First-principles data

Within DFT-r2SCAN, Ba$_{3}$Pd$_{4}$Ag$_{2}$ (#12) is found to have a reflectance at a wavelength of 450 nm of 42 %, a reflectance at a wavelength of 550 nm of 41 %, a reflectance at a wavelength of 633 nm of 42 % and a reflectance at a wavelength of 650 nm of 43 %.
Measurements on AgAsSe2 (rocksalt (B1), Fm-3m) find a band gap of 0.9 eV. AgAsSe$_{2}$ (#99) was studied in DFT-HSE06, where its calculated band gap equals 0.00 eV.